Calculated properties

Formula; Symmetry; System; Functional; Remark; Result
wurtzite AlN with Zr on 6.25% of the cation sites and compensating vacancies on 2.08% of the cation sites; -; (0001) film at 0% biaxial strain, one quasi-random Al44Zr3N48 cell; r2SCAN+rVV10; not checked against measurements; longitudinal sound speed along c at open circuit 10.21 km/s
LiGe; I41/amd; r2SCAN structure; HSE06; -; "product ρλ of resistivity and mean free path (constant mean free path, along a) 17.4 ×10⁻¹⁶ Ω m²; product ρλ of resistivity and mean free path (constant mean free path, along c) 22.7 ×10⁻¹⁶ Ω m²; product ρλ of resistivity and mean free path (constant mean free path, from the conductivity's mean over directions) 18.9 ×10⁻¹⁶ Ω m²"